Simulation summary

formula	symmetry	case	functional	remark	result
outward diffusion of H at the Si-terminated MnP-type RhSi(011) surface	-	axes b < a < c, 1.3 H atoms/nm², from its most stable site up to 2.15 Å deep to that on the surface	rev-vdW-DF2	not checked against measurements	energy barrier for the entire pathway, neglecting zero-point vibrational energy 0.26 eV; zero-point energy (ZPE) contribution to the activation barrier -0.01 eV; ν_0(300 °C) 1e+13 s⁻¹
Al3 Ti1	No. 139	diffusion of interstitial carbon	r²SCAN	not checked against measurements	classical energy barrier to three-dimensional migration (no ZPE) 2.31 eV; E_m (3D diffusion, with ZPE) 2.28 eV
acetic acid adsorbed on Si0.5Ge0.5(100)-(2×1), with one Cl on each dimer atom	-	associative (non-dissociative) adsorption at 0.82 nm⁻²	r²SCAN+rVV10	not checked against measurements; one random arrangement of the alloy	ΔE_ads (negative means binding) -0.47 eV
Al1 Ru1	No. 221	vacancy-mediated zinc diffusion, substitutional on the Ru site, paired with V_Ru	PBEsol on r²SCAN geometries	the same calculation in r2SCAN missed its lab check; an upper bound	extrinsic diffusion activation energy (fixed vacancy concentration) 2.27 eV